- monoclinic CaMgSc2Ti5V6N15 in No. 5: DFT (r2SCAN) magnetic moment 0.00 μB/atom